Calculated properties

Task: estimate the HSE06+D3 result for SnTeS$_{4}$ in P2/m, No. 10 ([100]–[010] shear strain: +4.5%).
Answer: mean nearest-neighbour distance 2.577 Å, d$_{min}$(Sn–first shell) 2.563 Å and largest Sn–ligand distance in the first coordination shell 2.572 Å